Computed values

1. an O vacancy with added N near the interface of amorphous Al2O3 on amorphous InGa3Zn2O8, 0.4 Å into the amorphous Al2O3 from interface 2: hybrid DFT (HSE06) (remark: one site in one model; shallow levels aren't counted; includes a wider rearrangement of the stack) equilibrium charge state for E_F = E_VBM of a-InGa₃Zn₂O₈ 4 e, stable charge state at the CBM of amorphous InGa₃Zn₂O₈ -1 e